With ωB97M-V//ωB97X-D3(BJ), we obtain for the gas-phase dissociation Bi(vinyl) → Bi + C2H3 (remark: not checked against measurements) a 0 K bond dissociation energy of 2.19 eV.
Calculations on the reaction MoCl5 → MoCl4* + Cl* at a full inhibitor layer of acetic acid (bound by AcOH + OH* → C2H3O2* + H2O; 4.5 per nm²), less one molecule per cell, on hydroxylated monoclinic ZrO2(-111), with 4.5 bridging OH per nm² (1.33 nm² cell, gas at 10 Pa) with transition-state theory on optB88-vdW//r2SCAN+rVV10 (remark: not checked against measurements; a higher saddle may lie on the way; an unconfirmed saddle; the product can fall back, so it assumes a further step that takes 1 s; with estimated vibrations) yield a log10 of the site-normalised net rate (s⁻¹) at 250 °C, parallel reactions not considered of -7.3, a log10 of the site-normalised net rate (s⁻¹) at 400 °C, parallel reactions not considered of -8.8 and a log10 of the site-normalised net rate (s⁻¹) at 550 °C, parallel reactions not considered of -9.7.